Computed values

a free-standing (210) film of 3 cation layers cut from antipolar orthorhombic (Pbca) HfO2, indexed on a 10.0 × 5.2 × 5.0 Å cell, bare
functional: r2SCAN+rVV10
remark: not checked against measurements; it may have no barrier to the lower form; only metastable
mean bond length in cation layer 1 (counted from the face with the higher vacuum level): 2.039 Å
mean bond length in cation layer 2 (counted from the face with the higher vacuum level): 2.133 Å
mean bond length in cation layer 3 (counted from the face with the higher vacuum level): 2.063 Å

a free-standing (211) film of 3 cation layers cut from antipolar orthorhombic (Pbca) Hf0.5Zr0.5O2, indexed on a 10.0 × 5.2 × 5.1 Å cell, Hf and Zr in alternate planes, bare
functional: r2SCAN+rVV10
remark: not checked against measurements
mean bond length in cation layer 1 (counted from the surface, mean of both faces): 2.117 Å
mean bond length in cation layer 2 (counted from the surface, mean of both faces): 2.139 Å

unsupported 7-cation-layer (011) slab cleaved from ferroelectric o-ZrO2 (Pca21), polar c axis, bare surfaces
functional: r2SCAN+rVV10
remark: not checked against measurements; it may have no barrier to the lower form; only metastable
mean bond length in cation layer 1 (counted from the polarization's positive face): 2.086 Å
mean bond length in cation layer 2 (counted from the polarization's positive face): 2.153 Å
mean bond length in cation layer 3 (counted from the polarization's positive face): 2.119 Å
mean bond length in cation layer 4 (counted from the polarization's positive face): 2.133 Å
mean bond length in cation layer 5 (counted from the polarization's positive face): 2.132 Å
mean bond length in cation layer 6 (counted from the polarization's positive face): 2.138 Å

substrate-free film of 4 cation layers cut parallel to (110) from crystalline TiO2 of the α-PbO2 structure type (Pbcn), hkl relative to a 4.5 Å × 5.5 Å × 4.9 Å cell, unpassivated
functional: r2SCAN+rVV10
remark: not checked against measurements
mean bond length in cation layer 1 (counted from the surface, mean of both faces): 1.909 Å
mean bond length in cation layer 2 (counted from the surface, mean of both faces): 1.941 Å